DFT results

DFT-HSE06 gives a N_i center in monoclinic Ga2O3 (charge +2, spin 1/2, about C1 symmetry, nucleus: Ga with 6 O at 1.90 to 2.05 Å, 2.77 Å from the atom with the most spin) (remark: the isotropic part lacks core polarization) a gallium-69 hyperfine parameter along the principal axis of weakest coupling of 119 MHz, an intermediate-magnitude principal value of the ⁶⁹Ga hyperfine tensor of 119 MHz and a gallium-69 hyperfine parameter along the principal axis of strongest coupling of 141 MHz. r2SCAN+rVV10 gives AbA/BaB/AbA-stacked 3-layer MoS2 (stacking notation starts at the bottom, capitals mark anions) (remark: not checked against measurements) a vacuum-aligned VBM at Γ (upper-side vacuum) of -5.606 eV, a layer 1 contribution to the VBM (layers counted from the bottom) of 21 %, a layer 2 contribution to the VBM (layers counted from the bottom) of 58 %, a layer 3 contribution to the VBM (layers counted from the bottom) of 21 %, a K-point conduction-band minimum (CBM) measured from the upper-surface vacuum level of -4.386 eV and a CBM weight on layer 1 from the bottom of 0.00 %. r2SCAN+rVV10 gives wz-ZnO:Li,Y with 16.7% Li and 16.7% Y as percentages of all cation sites (zero stress, one Zn32Li8Y8O48 special quasirandom structure (SQS)) an effective coordination number around Zn of 3.9, an average bond length of Zn of 1.973 Å, an effective coordination number around Li of 3.8, an average bond length of Li of 1.979 Å, an effective coordination number around Y of 4.4 and an average bond length of Y of 2.176 Å. r2SCAN+rVV10 gives Ge(111), with one H on each top Ge atom, after replacing 2.4 H per nm² by I (1.25 nm² cell) (remark: from a provisional projection) a mean I-Ge ICOHP for added iodine bonded to 1 Ge of -4.77 eV and a mean I-Ge bond order (ICOBI) for added I bonded to 1 Ge of 0.91.